TiPdNiAl (F-43m); DFT (LDA); B0 189 GPa